First-principles data

formula, system, method, remark, result
monolayer AlInSe3 in the α-In2Se3 structure with atomic sequence Se–Al–Se–In–Se from bottom to top, "the polar form is the one with its fourfold metal below, lowest form kept from a search in a 2×2 cell, on the polar form's lattice, space group Cm", r2SCAN+rVV10, "not checked against measurements; only roughly relaxed, and may have returned to the polar or another known form", energy difference ΔE with respect to the polar phase 65.00 meV per 5-atom cell; absolute potential difference between the vacua on its two sides 0.07 V; vertical distance between the topmost and bottommost atoms 6.97 angstrom
an α-In2Se3-type monolayer of In2Se2Te (Se-In-Se-In-Te from the bottom), "the polar form is the one with its fourfold metal below, in a form that is polar, but stacked as AbBaC, on its own relaxed lattice", r2SCAN+rVV10, "not checked against measurements; rough, as the gap is nearly or fully closed", energy difference ΔE with respect to the polar phase 8.04 meV per 5-atom cell